Computed values

formula & symmetry & system & theory & result \\
\hline
intermetallic Sc$_2$Co$_3$Au$_4$ & Fmmm & - & r²SCAN & electronic DOS in a window of about ±0.4 eV centered on the Fermi energy 0.567 states/eV per atom; spin polarization P close to the Fermi level -29.04 %; maximum local spin moment 1.784 μ_B \\
intermetallic MgCu$_4$In & F$\bar{4}$3m & aluminum at the indium position, 1 in 4 & PBEsol & electronic DOS in a window of about ±0.4 eV centered on the Fermi energy 0.396 states/eV per atom \\
PdAu4Al & Amm2 & Pt substituting for Pd, 1 in 6 & r²SCAN & electronic DOS in a window of about ±0.4 eV centered on the Fermi energy 0.317 states/eV per atom \\
strontium rhodium cobalt silicide (Sr$_2$RhCoSi$_2$) & P$\bar{4}$m2 & - & TASK & electronic DOS in a window of about ±0.4 eV centered on the Fermi energy 0.471 states/eV per atom \\
HfPd9Zn2 & P4/mmm & - & HSE06 & electronic DOS in a window of about ±0.4 eV centered on the Fermi energy 0.592 states/eV per atom \\
Mg14YSn & P-6m2 & neutral H interstitial, 32-atom cell & HSE06 & electronic DOS in a window of about ±0.4 eV centered on the Fermi energy 0.399 states/eV per atom \\
intermetallic CoInSn & P4/mbm & - & r²SCAN+rVV10 & electronic DOS in a window of about ±0.4 eV centered on the Fermi energy 0.626 states/eV per atom \\
BaCaNi2Si2 & P4mm & - & HSE06 & electronic DOS in a window of about ±0.4 eV centered on the Fermi energy 0.541 states/eV per atom \\
bcc W & - & cerium substitutional, 1 in 32 & r²SCAN & electronic DOS in a window of about ±0.4 eV centered on the Fermi energy 0.452 states/eV per atom \\
C1 Hf1 S1 Zr1 & P$\bar{6}$m2 & neutral carbon interstitial, 32-atom cell & HSE06 & electronic DOS in a window of about ±0.4 eV centered on the Fermi energy 0.209 states/eV per atom \\
calcium zinc aluminum germanide (Ca$_3$ZnAl$_3$Ge$_2$) & P$\bar{6}$2m & neutral zinc-on-germanium antisite defect, 27-atom cell & HSE12s+SOC & electronic DOS in a window of about ±0.4 eV centered on the Fermi energy 0.275 states/eV per atom \\
tantalum vanadium carbide (Ta$_5$V$_2$C$_7$) & R$\bar{3}$m & phosphorus at the carbon position (site 4 of 4), 4.76% P & PBEsol & electronic DOS in a window of about ±0.4 eV centered on the Fermi energy 0.379 states/eV per atom \\
intermetallic Mg$_2$FeCo$_3$ & R$\bar{3}$m & neutral cobalt-on-iron antisite defect, 24-atom cell & HSE06 & electronic DOS in a window of about ±0.4 eV centered on the Fermi energy 0.269 states/eV per atom; spin polarization P close to the Fermi level -3.93 %; net spin magnetisation per cell 31.34 μ_B; maximum local spin moment 3.268 μ_B \\
intermetallic RhNiAuIn & F$\bar{4}$3m & neutral gold monovacancy, 32-atom cell & HSE06 & electronic DOS in a window of about ±0.4 eV centered on the Fermi energy 0.320 states/eV per atom \\
C1 Ge1 V2 & R3m & neutral carbon monovacancy, 28-atom cell & WC & electronic DOS in a window of about ±0.4 eV centered on the Fermi energy 0.645 states/eV per atom \\
C1 Si5 & Cmc2$_1$ & neutral silicon monovacancy (site 5 of 5), 60-atom cell & PBEsol & electronic DOS in a window of about ±0.4 eV centered on the Fermi energy 0.105 states/eV per atom \\
intermetallic ZrCoPt$_2$ & P4/mmm & - & PBEsol & electronic DOS in a window of about ±0.4 eV centered on the Fermi energy 0.608 states/eV per atom; spin polarization P close to the Fermi level -53.29 %; maximum local spin moment 0.850 μ_B \\
intermetallic MnPtPd$_2$ & P4/mmm & chromium at the manganese position, 1 in 8 & PBEsol & electronic DOS in a window of about ±0.4 eV centered on the Fermi energy 1.033 states/eV per atom; spin polarization P close to the Fermi level 29.82 %; net spin magnetisation per cell 31.55 μ_B; maximum local spin moment 3.812 μ_B \\
Zr3Ti4As4 & Immm & neutral Zr vacancy (11-fold site), 33-atom cell & PBEsol & electronic DOS in a window of about ±0.4 eV centered on the Fermi energy 0.735 states/eV per atom \\
yttrium copper selenide (Y$_8$CuSe$_7$) & I4/mmm & sulfur at the selenium position (site 2 of 2), 1 in 14 & PBEsol & electronic DOS in a window of about ±0.4 eV centered on the Fermi energy 0.474 states/eV per atom \\
hafnium vanadium telluride (Hf$_2$VTe$_6$) & P$\bar{1}$ & - & rVV10 & electronic DOS in a window of about ±0.4 eV centered on the Fermi energy 0.515 states/eV per atom; spin polarization P close to the Fermi level 52.70 %; maximum local spin moment 1.642 μ_B \\
tantalum manganese boride (TaMnB$_4$) & P6/mmm & copper at the manganese position, 1 in 8 & r²SCAN & electronic DOS in a window of about ±0.4 eV centered on the Fermi energy 0.244 states/eV per atom; spin polarization P close to the Fermi level -1.30 %; net spin magnetisation per cell 3.645 μ_B; maximum local spin moment 2.609 μ_B \\
C2 Hf1 N3 Ti4 & R3m & tin at the titanium position (site 3 of 4), 1 in 16 & r²SCAN & electronic DOS in a window of about ±0.4 eV centered on the Fermi energy 0.325 states/eV per atom \\
intermetallic Nb$_8$Al & Fmmm & neutral aluminum monovacancy, 36-atom cell & HSE12s & electronic DOS in a window of about ±0.4 eV centered on the Fermi energy 0.936 states/eV per atom \\